Calculated properties

According to RPBE//r2SCAN+rVV10, the reaction GaI* + F* + SiI4(g) → GaI2* + SiFI3(g) at a top Ga atom (originally bonded to 3 F and 2 O) on fluorine-passivated β-Ga2O3(010) with 11.6 fluorine atoms per nm² (1.37 nm² supercell) (remark: not checked against measurements; a state may be metastable; the surface is metastable, as it has a lower form) has a ligand-uptake reaction energy of 0.16 eV. According to rev-vdW-DF2//r2SCAN+rVV10, the reaction Al(OCH3)* + F* + CH3OH(g) → Al(OCH3)2* + HF(g) at a top Al atom (originally bonded to 3 O and 3 F) on fluorine-passivated α-Al2O3(0001) with 15.3 fluorine atoms per nm² (1.37 nm² supercell) (remark: not checked against measurements; a state may be metastable) has a ligand-uptake reaction energy of 0.28 eV. At the r2SCAN+rVV10 level, the reaction Zr* + Hhfac(g) → Zr(hfac)* + H* (on O) at a top Zr atom (originally bonded to 6 O) on uncovered monoclinic ZrO2 (-111) (1.33 nm² supercell) (remark: not checked against measurements) shows a ligand-uptake reaction energy of -3.04 eV. According to r2SCAN+rVV10, the reaction Zr(acac)* + F* + Sn(acac)2(g) → Zr(acac)2* + SnF(acac)(g) at a top Zr atom (originally bonded to 6 F) on β-ZrF4 (100) surface (1.54 nm² supercell) (remark: not checked against measurements; crowded by its periodic images) has a ligand-uptake reaction energy of -0.63 eV. According to RPBE//r2SCAN+rVV10, the reaction AlCl* + F* + HCl(g) → AlCl2* + HF(g) at a top Al atom (originally bonded to 5 F) on AlF3 in amorphous form (1.39 nm² supercell) (remark: not checked against measurements; one site of one small amorphous model) has a ligand-uptake reaction energy of 0.50 eV. According to RPBE//r2SCAN+rVV10, the reaction Li* + F* + Al(CH3)3(g) → Li(CH3)* + AlF(CH3)2(g) at a top Li atom (originally bonded to 5 F) on (100) LiF surface (1.18 nm² supercell) (remark: not checked against measurements) has a ligand-uptake reaction energy of 1.56 eV. At the r2SCAN+rVV10 level, the reaction Ca(acac)* + F* + Hacac(g) → Ca(acac)2* + HF(g) at a top Ca atom (originally bonded to 7 F) on (111) CaF2 surface (1.52 nm² supercell) (remark: not checked against measurements; crowded by its periodic images) shows a ligand-uptake reaction energy of 0.36 eV. According to r2SCAN+rVV10, the reaction Si* + F* + CH3OH(g) → Si(OCH3)* + HF(g) at a top Si atom (originally bonded to 3 O and 1 F) on F-covered α-cristobalite SiO2(101), 4.9 F per nm² (1.63 nm² supercell) (remark: not checked against measurements) has a ligand-uptake reaction energy of 0.28 eV. At the r2SCAN+rVV10 level, the reaction Y(hfac)2* + F* + Hhfac(g) → Y(hfac)3* + HF(g) at a top Y atom (originally bonded to 3 O and 3 F) on fluorinated bixbyite Y2O3(111), F areal density 3.1 × 10¹⁴ cm⁻² (1.94 nm² supercell) (remark: not checked against measurements; a state may be metastable) shows a ligand-uptake reaction energy of 0.73 eV. At the r2SCAN+rVV10 level, the reaction Sn* + F* + CH4(g) → Sn(CH3)* + HF(g) at a top Sn atom (originally bonded to 6 F) on (001) SnF4 surface (1.65 nm² supercell) (remark: not checked against measurements) shows a ligand-uptake reaction energy of 0.17 eV. At the RPBE//r2SCAN+rVV10 level, the reaction HfBr* + F* + SiBr4(g) → HfBr2* + SiFBr3(g) at a top Hf atom (originally bonded to 6 F) on HfOF2 in amorphous form (1.39 nm² supercell) (remark: not checked against measurements; one site of one small amorphous model) shows a ligand-uptake reaction energy of 0.24 eV. At the RPBE//r2SCAN+rVV10 level, the reaction Ti* + F* + Al(CH3)3(g) → Ti(CH3)* + AlF(CH3)2(g) at a top Ti atom (originally bonded to 4 O and 2 F) on fluorinated anatase TiO2(101) (10.3 F nm⁻²) (1.16 nm² supercell) (remark: not checked against measurements; a state may be metastable) shows a ligand-uptake reaction energy of 0.04 eV.